First-principles data

compound	system	theory	remark	EB(N 1s) relative to EF, calibrated to one measured peak [eV]	N 1s XPS peak shift on the binding-energy scale, measured from the mean position inside the defect-free electrode [eV]
amorphous HfO2 between TiN(001) electrodes	N atom (bonded to 6 Ti at 2.09 to 2.15 Å; 3.0 Å from the defect's centre; 2.1 Å into the electrode from the electrode's outer plane) at an N vacancy (4.2 Å into the electrode from the electrode's outer plane) in a stack	r²SCAN ΔSCF	atoms' shifts narrowly missed their lab check; one small model of the interface; the stack has a lower, rebuilt form	397.29	0.17